When the (100) surface of Nb3Ge (P42/n) is calculated with r2SCAN meta-GGA, the surface energy is 2.30 J/m2. We ran r2SCAN meta-GGA on Ti2O (Pbcn) and found that its calculated band gap is 0.00 eV. We ran r²SCAN+U on VTiTlO5 (Pna21, no. 33) and found that its formation energy is -2.48 eV/atom. We ran r²SCAN+U on Zn4MnO5 (I-4m2) and found that its largest atomic moment is 4.00 μB, its magnetisation is 0.00 T and its lead of parallel spins over the best other order is -115 meV per magnetic atom. When the (111) surface of Ba2Sn (Fm-3m) is calculated with r2SCAN meta-GGA, the surface energy is 0.33 J/m2. When Al2VS4 (P-3m1) (temperature: 300) is calculated with r²SCAN+rVV10 (remark: without scattering by spins), the lattice thermal conductivity in its best direction at 300 K by the Boltzmann equation in r2SCAN is 32.29 W/(m K), the mean lattice thermal conductivity with one isotope of each element at 300 K by the Boltzmann equation in r2SCAN is 22.89 W/(m K), the lattice thermal conductivity along a at 300 K by the Boltzmann equation in r2SCAN is 32.29 W/(m K), the lattice thermal conductivity along b at 300 K by the Boltzmann equation in r2SCAN is 32.29 W/(m K) and the lattice thermal conductivity along c at 300 K by the Boltzmann equation in r2SCAN is 3.53 W/(m K). When Ta3YS6 (P6322, no. 182) (temperature: 300) is calculated with r2SCAN meta-GGA, the lattice thermal conductivity along c at 300 K by the Boltzmann equation in r2SCAN is 6.26 W/(m K). We ran PBE0 on Ba7SrCaSi12O15(CN2)6N8 (P1) and found that its formation energy is -1.78 eV/atom. When CoCrO3 (R3c) is calculated with r2SCAN meta-GGA, the largest atomic moment is 2.35 μB, the magnetisation is 0.77 T and the lead of parallel spins over the best other order is 17 meV per magnetic atom. We ran r²SCAN+U on NbIrTi6O16 (C2/m, no. 12) and found that its volume is 10.7 Å³/atom. We ran Boltzmann equation in the hybrid HSE06, with La's mass set to 75 on T′-La2CuO4 (I4/mmm) (temperature: 300, mass of: La, mass: 75.0) (remark: without scattering by spins, k-mesh untested) and found that its mean lattice thermal conductivity at 300 K by the Boltzmann equation in HSE06, with one element's mass changed is 8.76 W/(m K), its lattice thermal conductivity in its best direction at 300 K by the Boltzmann equation in HSE06, with one element's mass changed is 10.71 W/(m K), its lattice thermal conductivity in its worst direction at 300 K by the Boltzmann equation in HSE06, with one element's mass changed is 4.86 W/(m K), its ratio of the best direction's lattice thermal conductivity to the worst's at 300 K by the Boltzmann equation in HSE06, with one element's mass changed is 2.20, its mean lattice thermal conductivity with one isotope of each element at 300 K by the Boltzmann equation in HSE06, with one element's mass changed is 8.81 W/(m K) and its lattice thermal conductivity along a at 300 K by the Boltzmann equation in HSE06, with one element's mass changed is 10.71 W/(m K). We ran G₀W₀@r²SCAN (with r²SCAN's spin-orbit coupling added) on Ca4LiNaSb2O2 (I4/mmm, no. 139) and found that its calculated least direct gap by G0W0 with spin-orbit coupling is 1.64 eV and its calculated excess of the least direct gap over the band gap by G0W0 with spin-orbit coupling is 0.00 eV. When Ba2OS (Pmmn, no. 59) is calculated with r²SCAN+rVV10, the formation energy is -2.57 eV/atom. When Ir3La6O (Cmc21, no. 36) is calculated with phonons alone in r²SCAN, at 300 K, the mean free path of electrons at 300 K in r2SCAN is 2.0 nm. We ran DFT (PBEsol) on Al2GaZn2 (I4/mmm, no. 139) and found that its logarithmic mean energy of the phonons that couple is 13.5 meV, its London penetration depth without defects is 23 nm, its coherence length without defects is 576 nm, its spread of the superconducting gap over the Fermi surface is 50 % and its product of λ and the phonons' mean square energy is 207 meV². We ran r²SCAN+rVV10 on YTlTe4 (P4/nmm, no. 129) and found that its shear modulus is 19 GPa and its Young's modulus is 48 GPa.